amorphous In-Ga-Zn-O (In:Ga:Zn = 1:1:2), Zn atom (bonded to 4 O; 3.02 Å from the defect) at interstitial H (charge -1; as a hydroxyl; nearest metals Ga at 2.3 Å, Zn at 2.5 Å, Ga at 2.5 Å, Ga at 2.8 Å and Zn at 3.0 Å)
functional: LAK on r²SCAN geometries
remark: such values missed their lab check; a learned potential made the glass; metals trap two of the electrons, and in HSE06 such forms are almost never as stable as charge +1; includes a lasting rearrangement of the glass; the sign means little, as η is near 1
C_Q (e²qQ/h) of ⁶⁷Zn: -23.4 MHz

amorphous Ga-Zn oxide (Ga:Zn = 5:1), O atom (neighbours Ga at 1.88 Å (which has 4 O), Ga at 1.98 Å (4 O), Zn at 2.00 Å (4 O)), defect-free, quenched sample 8, 1 eV broadening, energy scale calibrated to ZnO's measured peak
functional: r²SCAN with half a core hole
remark: not checked against measurements; a learned potential made the glass
O K-edge absorption cross section at the 1st of 3 peaks: 1.21 Mb
O K-edge XANES peak height (absolute cross section, 2nd of 3 peaks): 0.88 Mb
O K-edge XANES peak cross-section (peak 3 of 3): 0.66 Mb

near-interface V_O in a HfO$_{2}$/SiO$_{2}$/Si(001) heterostructure, 0.4 Å into the amorphous SiO2 from interface 3, the second interface of SiO2 with HfO2, at a site bonded to 2 Hf + 1 Si
functional: HISS
remark: one site in one model; not converged with the cell's size; the same calculation in HSE06 missed its lab check
disproportionation energy U_eff for 2 D^q → D^(q+1) + D^(q−1), q = +1: -2.41 eV

ScAl (space group No. 221), vacancy-mediated sodium diffusion, on Al's site, paired with a vacancy of Al
functional: r2SCAN meta-GGA
remark: not checked against measurements; the whole cell distorts, so it may depend on the cell's size; an upper bound; activation energies built on it missed their lab check
3D migration barrier: 2.89 eV
peak energy of the highest impurity–vacancy exchange step, measured from the most strongly bound impurity–vacancy pair: 1.23 eV

amorphous InGaZnO4 of low density (5.53 g/cm³), O atom (bonded to 2 In and 1 Ga; to 3 In and 1 Ga without the defect; 2.91 Å from the defect) at an O vacancy with one H 2.6 Å away (charge -1; as H on metal; the missing O was bonded to 2 In and 1 Zn; the metals nearest to the vacant site are In at 1.5 Å, In at 1.9 Å, Zn at 3.3 Å, Zn at 3.4 Å and Zn at 3.5 Å)
functional: LAK on r²SCAN geometries
remark: such values missed their lab check; a learned potential made the glass; the structure isn't a minimum in HSE06; metals trap two of the electrons, and in HSE06 such forms are almost never as stable as charge +1
C_Q (e²qQ/h) of ¹⁷O: 4.24 MHz

Sn-on-Si substitutional center near the interface of SiO$_{2}$ with the polar basal planes of 4H-SiC, 1.2 Å into the amorphous SiO2 from interface 2, the C face, (000-1), of 4H-SiC against SiO2, at a site bonded to 1 C + 3 O
functional: HSE06 hybrid DFT
remark: one site in one model; includes a wider rearrangement of the stack; its depth differs with its charge; this method missed its lab check
ε$_{vert}$(-1 → -2) − E$_{VBM}$ of 4H-SiC: 3.38 eV
Franck-Condon shift in the final state of the -1 → -2 charge transition: 0.56 eV
ε$_{vert}$(-2 → -1) − E$_{VBM}$ of 4H-SiC: 2.23 eV
Franck-Condon shift in the final state of the -2 → -1 charge transition: 0.59 eV
configuration coordinate displacement ΔQ for the -1/-2 transition: 1.9 amu^½ Å

GaAs (space group No. 216), interstitial Zn at the Ga core of the 60° perfect dislocation, Burgers vector 1/2⟨110⟩, line along ⟨110⟩, glide plane (111), core structure: glide set, with a 5/7 ring and a single period, one defect per 16.0 Å of line
functional: HSE06 on r²SCAN geometries
remark: the same calculation in r2SCAN missed its lab check in Si; the core shifts or is rebuilt, so it depends on the defects' spacing
binding energy to the dislocation (positive = attractive) for a mid-gap Fermi level, charge state 0 at the core and +2 in the bulk: 1.31 eV
binding energy to the dislocation in charge state 0 (positive = attractive): 1.52 eV

Ge-Ge scission by OH⁻(aq) (Ge model cluster: Ge(OH)F$_{2}$-GeH$_{3}$), 3 further explicit waters, etchant at 1 mol/L, associative path
functional: LC-ωPBE-D3(BJ)/SMD//B3LYP-D4
remark: this method missed its lab check
G$_{rel}$ of the product complex (25 °C, reference: infinitely separated reactants): -58.4 kJ mol⁻¹

a single Nb adatom at a close-packed step of Ni(100)
functional: RPBE
remark: the same calculation in r2SCAN+rVV10 missed its lab check on metal adatoms; the adatom is metastable, as it's lower once it enters or rearranges the surface
E$_{ads}$ at the step foot (vs. free atom, negative = bound): -6.216 eV

HCOOH(ads) → HCOO(ads) + H(ads) on Ru(0001) at an O precoverage of 5.9 nm⁻², 1.02 nm² cell
functional: rev-vdW-DF2
remark: this method missed its lab check on clean surfaces' barriers; any barrier to entering the layer is left out
apparent activation energy relative to the gas-phase reactant: -0.44 eV

pyridine adsorbed on hydroxylated monoclinic ZrO2(-111), with 2.3 terminal OH, 2.3 bridging OH and 2.3 H2O per nm², coverage 0.75 per nm², intact
functional: HSE06-D3//r²SCAN+rVV10
remark: not checked against measurements
adsorption energy, defined as E(adsorbate/surface) − E(surface) − E(free adsorbate): -1.40 eV

clean RuO$_{2}$(110), ordered monolayer of the carboxylic acid C5H10O2 (R-COOH → RCOO* + H*, R = butyl, H* on a surface anion), 2.55 molecules per nm², 1 per cell
functional: rev-vdW-DF2
remark: r2SCAN+rVV10's magnetism here may be an artefact; without spin, though the layer may be magnetic
N$_{gauche}$ in the tails: 0 per cell
⟨N$_{bonds}$⟩ (molecule–surface): 2 per molecule
average O–Ru bond length (molecule–surface): 2.09 angstrom

a-In-Zn-O (cation ratio In:Zn = 1:3), O atom (neighbours Zn at 1.91 Å (which has 4 O), Zn at 1.94 Å (3 O), Zn at 2.00 Å (3 O), In at 2.16 Å (5 O); 2.59 Å from the defect) at an O vacancy holding one H (charge +1; as H on metal; the missing O was bonded to 1 In and 3 Zn; nearest metals Zn at 2.0 Å, Zn at 2.1 Å, In at 2.4 Å, Zn at 2.8 Å and Zn at 3.4 Å)
functional: r2SCAN meta-GGA
remark: not checked against measurements; a learned potential made the glass; without the cell's charged background, about 0.2 eV higher per unit of positive charge; with the core hole its sign may differ
O 1s binding energy shift in the initial-state approximation, relative to the O mean in the pristine film: 0.25 eV
initial-state O 1s core-level binding energy shift relative to the same atom in the defect-free structure: 0.39 eV

amorphous Ga-Zn oxide (Ga:Zn = 2:1), Ga atom (with a share of the trapped electrons; neighbours O at 1.86, 1.88 and 2.03 Å; nearest metal Ga at 2.39 Å; 1.89 Å from the defect) at an O vacancy (charge 0; the missing O was bonded to 3 Ga; nearest metals Ga at 1.4 Å, Ga at 1.9 Å, Ga at 2.7 Å, Zn at 3.2 Å and Ga at 3.5 Å)
functional: r2SCAN meta-GGA
remark: not checked against measurements; a learned potential made the glass; with the core hole its sign may differ
Ga 1s binding energy shift in the initial-state approximation, relative to the Ga mean in the pristine film: -0.23 eV
initial-state Ga 1s core-level binding energy shift relative to the same atom in the defect-free structure: -0.64 eV

ordered GeSe$_{0.75}$S$_{0.25}$ (space group No. 2), niobium substituting for germanium (Nb$_\text{Ge}$), an ordered alloy, on the 2i site with 1 S + 2 Se neighbours at a mean 2.53 Å
functional: DD-RSH-CAM
remark: less sure for a partly filled d or f shell
ε(+1/0) − E$_{v}$: 0.57 eV
E$_{c}$ − ε(+1/0): 0.84 eV
ε(0/−1) − E$_{v}$: 1.24 eV
E$_{c}$ − ε(0/−1): 0.17 eV

inward hopping of N atoms at the TiSi(210) surface with Si/Ti termination, axes b < c < a, the most weakly bound atom of an adsorbed layer of 10.3 N atoms/nm² (10 per cell), with the others left on the surface, from its most stable site up to 2.15 Å deep to that 2.15 to 4.3 Å deep
functional: BEEF-vdW + harmonic transition-state theory on rescaled rev-vdW-DF2 geometries and vibrations
remark: not checked against measurements; the layer reconstructs the surface, and other reconstructions may be lower
log10 k (k in s⁻¹) at 200 °C: -7.7
log10 k (k in s⁻¹) at 300 °C: -4.1
log10 k (k in s⁻¹) at 400 °C: -1.5